Simulation summary

## Nb4AuAlC2 (11-20) (P-6m2), 7.8 Å thin film
BEEF-vdW results
electronic density of states near the Fermi level (within about 0.2 eV): 0.630 states/eV per atom

## CaCu2GaGe (100) (Imm2), 12.0 Å thin film
HSE06 results
electronic density of states near the Fermi level (within about 0.2 eV): 0.216 states/eV per atom